DFT results

compound & case & functional & ionisation energy [eV] \\
\hline
tetradymite-type Bi2Se2Te & two-dimensional (2D) nanosheet, 1L nanosheet & r²SCAN+D3(BJ) & 6.16 \\